Computed values

hexagonal Y2MnRu3 [P6_3/mmc] by r2SCAN → nearest neighbours (Ru–Ru) 2.61 Å, nearest neighbours (Mn–Ru) 2.67 Å, nearest neighbours (Y–Ru) 3.11 Å
TaMnCo [Imma] by r2SCAN → nearest neighbours (Mn–Co) 2.41 Å, nearest neighbours (Ta–Co) 2.77 Å
tetragonal ZrIr2 [I4_1/amd] by r2SCAN → nearest neighbours (Zr–Ir) 2.74 Å
orthorhombic Sr3Ni3Zn [Cmcm] by r2SCAN → nearest neighbours (Ni–Ni) 2.49 Å, nearest neighbours (Ni–Zn) 2.51 Å, nearest neighbours (Sr–Ni) 2.87 Å
tetragonal Sr2Au3Zn4Bi [P-4m2] by r2SCAN → nearest neighbours (Au–Zn) 2.52 Å, nearest neighbours (Zn–Bi) 2.79 Å, nearest neighbours (Sr–Zn) 3.42 Å
monoclinic W2CoPt8 [C2/m] by r2SCAN → nearest neighbours (Pt–Pt) 2.71 Å, nearest neighbours (W–Pt) 2.72 Å, nearest neighbours (Co–Pt) 2.75 Å
orthorhombic C3H4AgN3 [Pna2_1] by r2SCAN+rVV10 → nearest neighbours (C–H) 1.08 Å, nearest neighbours (C–N) 1.32 Å, nearest neighbours (Ag–N) 2.21 Å
rhombohedral Mg3MoH6 [R-3] by r2SCAN → nearest neighbours (Mo–H) 1.83 Å, nearest neighbours (Mg–H) 1.95 Å